First-principles data

- AlCo6InN2 in P4/mmm: PET-OMat-S (machine-learned potential) (remark: without LO-TO splitting) top zone-centre optical mode 637 cm-1
- Cd2C in #225: MACE-MPA-0 (machine-learned potential) lowest q = 0 optical phonon frequency ν_opt (minus sign if imaginary) 103.2 cm-1
- TaTi2HfN4 in #10: DFT-LDA (remark: doubtful: it includes the strain energy of another functional's geometry) E_form -1.95 eV/atom
- AgCuBr2 in R3m, +0.75% uniaxial strain along [0001]: GFN1-xTB (tight binding) average electron effective mass 0.52 mₑ